We ran RPBE + dilute-defect thermodynamics on a missing hafnium atom in hafnium disilicide (Cmcm, orthorhombic) (remark: the same calculation in r2SCAN missed its lab check on diffusion in compounds) and found that its apparent defect formation energy at 300 °C, stoichiometric composition is 0.57 eV, its apparent activation energy of defect formation at 300 °C for a 0.2 at.% Hf excess is 1.70 eV and its apparent activation energy of defect formation at 300 °C for a 0.2 at.% Si excess is 0.00 eV.

We ran RPBE + dilute-defect thermodynamics on a missing aluminum atom in Al₃Pd₂ (P3̄m1, trigonal) (Wyckoff site with 2 equivalent positions per conventional cell, oriented site-symmetry symbol 3m.) (remark: the same calculation in r2SCAN missed its lab check on diffusion in compounds) and found that its apparent defect formation energy at 300 °C, stoichiometric composition is 2.06 eV, its apparent activation energy of defect formation at 300 °C for a 0.2 at.% Al excess is 2.26 eV and its apparent activation energy of defect formation at 300 °C for a 0.2 at.% Pd excess is 1.73 eV.

When a missing rhenium atom in AlRe₂ (I4/mmm, tetragonal) is calculated with r2SCAN + dilute-defect thermodynamics (remark: this method missed its lab check on diffusion in compounds), the apparent defect formation energy at 300 °C, stoichiometric composition is 2.65 eV, the apparent activation energy of defect formation at 300 °C for a 0.2 at.% Al excess is 2.18 eV and the apparent activation energy of defect formation at 300 °C for a 0.2 at.% Re excess is 3.11 eV.

We ran RPBE + dilute-defect thermodynamics on Ni vacancy in NiSi (Pnma) (remark: the same calculation in r2SCAN missed its lab check on diffusion in compounds) and found that its apparent defect formation energy at 300 °C, stoichiometric composition is 1.22 eV, its apparent activation energy of defect formation at 300 °C for a 0.2 at.% Ni excess is 2.01 eV and its apparent activation energy of defect formation at 300 °C for a 0.2 at.% Si excess is 0.12 eV.

We ran RPBE + dilute-defect thermodynamics on interstitial Al in Mo3Al (Pm-3n) (Al-Mo dumbbell on Mo's site, oriented about ⟨011⟩) (remark: not checked against measurements) and found that its apparent defect formation energy at 300 °C, stoichiometric composition is 6.60 eV, its apparent activation energy of defect formation at 300 °C for a 0.2 at.% Al excess is 5.67 eV and its apparent activation energy of defect formation at 300 °C for a 0.2 at.% Mo excess is 7.53 eV.

When a missing aluminum atom in Al₅Mo (R3̄c, rhombohedral) (Wyckoff multiplicity 18, site symmetry .2) is calculated with PBEsol + dilute-defect thermodynamics (remark: the same calculation in r2SCAN missed its lab check on diffusion in compounds), the apparent defect formation energy at 300 °C, stoichiometric composition is 0.90 eV, the apparent activation energy of defect formation at 300 °C for a 0.2 at.% Al excess is 1.05 eV and the apparent activation energy of defect formation at 300 °C for a 0.2 at.% Mo excess is 0.53 eV.

When Pt on Al's site in Pt2Al3 (P-3m1) (site of multiplicity 1 and symmetry -3m.) is calculated with PBEsol + dilute-defect thermodynamics (remark: not checked against measurements), the apparent defect formation energy at 300 °C, stoichiometric composition is 2.83 eV, the apparent activation energy of defect formation at 300 °C for a 0.2 at.% Al excess is 4.52 eV and the apparent activation energy of defect formation at 300 °C for a 0.2 at.% Pt excess is 0.81 eV.

We ran r2SCAN + dilute-defect thermodynamics on a missing aluminum atom in AlSc (Pm3̄m, cubic) (remark: this method missed its lab check on diffusion in compounds) and found that its apparent defect formation energy at 300 °C, stoichiometric composition is 0.94 eV, its apparent activation energy of defect formation at 300 °C for a 0.2 at.% Al excess is 1.51 eV and its apparent activation energy of defect formation at 300 °C for a 0.2 at.% Sc excess is 0.53 eV.

When Zr on Al's site in Al3Zr (I4/mmm) (site of multiplicity 4 and symmetry -4m2, D023 structure) is calculated with PBEsol + dilute-defect thermodynamics (remark: not checked against measurements), the apparent defect formation energy at 300 °C, stoichiometric composition is 1.92 eV, the apparent activation energy of defect formation at 300 °C for a 0.2 at.% Al excess is 3.80 eV and the apparent activation energy of defect formation at 300 °C for a 0.2 at.% Zr excess is 0.33 eV.

We ran PBEsol + dilute-defect thermodynamics on a missing aluminum atom in Al₃Hf (I4/mmm, tetragonal) (site with mult. 2, site symm. 4/mmm, Al3Ti-type (D0_22) structure) (remark: the same calculation in r2SCAN missed its lab check on diffusion in compounds) and found that its apparent defect formation energy at 300 °C, stoichiometric composition is 2.24 eV, its apparent activation energy of defect formation at 300 °C for a 0.2 at.% Al excess is 2.73 eV and its apparent activation energy of defect formation at 300 °C for a 0.2 at.% Hf excess is 1.98 eV.

When a silicon-on-nickel antisite defect in trinickel silicide (Pm3̄m, cubic) is calculated with r2SCAN + dilute-defect thermodynamics (remark: not checked against measurements; uses lower magnetic states in which it wasn't relaxed), the apparent defect formation energy at 300 °C, stoichiometric composition is 0.99 eV, the apparent activation energy of defect formation at 300 °C for a 0.2 at.% Ni excess is 1.99 eV and the apparent activation energy of defect formation at 300 °C for a 0.2 at.% Si excess is 0.00 eV.

When interstitial Al in Al3Lu (Pm-3m) (in an open site, not as a dumbbell, lowest such form found) is calculated with RPBE + dilute-defect thermodynamics (remark: not checked against measurements), the apparent defect formation energy at 300 °C, stoichiometric composition is 1.63 eV, the apparent activation energy of defect formation at 300 °C for a 0.2 at.% Al excess is 1.29 eV and the apparent activation energy of defect formation at 300 °C for a 0.2 at.% Lu excess is 2.11 eV.

We ran r2SCAN + dilute-defect thermodynamics on a calcium self-interstitial in Al₄Ca (I4/mmm, tetragonal) ((Ca-Ca)_Ca dumbbell interstitial, ~⟨001⟩ orientation) (remark: not checked against measurements) and found that its apparent defect formation energy at 300 °C, stoichiometric composition is 3.89 eV, its apparent activation energy of defect formation at 300 °C for a 0.2 at.% Al excess is 4.66 eV and its apparent activation energy of defect formation at 300 °C for a 0.2 at.% Ca excess is 1.61 eV.

When Zr vacancy in Zr4Al3 (P6/mmm) (site of multiplicity 2 and symmetry 6mm) is calculated with PBEsol + dilute-defect thermodynamics (remark: the same calculation in r2SCAN missed its lab check on diffusion in compounds), the apparent defect formation energy at 300 °C, stoichiometric composition is 2.25 eV, the apparent activation energy of defect formation at 300 °C for a 0.2 at.% Al excess is 1.65 eV and the apparent activation energy of defect formation at 300 °C for a 0.2 at.% Zr excess is 2.86 eV.

When a silicon self-interstitial in calcium disilicide (R3̄m, rhombohedral) ((Si-Si)_Si dumbbell interstitial, ~⟨010⟩ orientation) is calculated with PBEsol + dilute-defect thermodynamics (remark: not checked against measurements), the apparent defect formation energy at 300 °C, stoichiometric composition is 1.78 eV, the apparent activation energy of defect formation at 300 °C for a 0.2 at.% Ca excess is 2.86 eV and the apparent activation energy of defect formation at 300 °C for a 0.2 at.% Si excess is 1.36 eV.

When an aluminum self-interstitial in AlCu₃ (Pmmn, orthorhombic) (true (non-split) interstitial in an open site, lowest found of this kind, a shorter than b) is calculated with PBEsol + dilute-defect thermodynamics (remark: not checked against measurements), the apparent defect formation energy at 300 °C, stoichiometric composition is 3.82 eV, the apparent activation energy of defect formation at 300 °C for a 0.2 at.% Al excess is 3.53 eV and the apparent activation energy of defect formation at 300 °C for a 0.2 at.% Cu excess is 4.11 eV.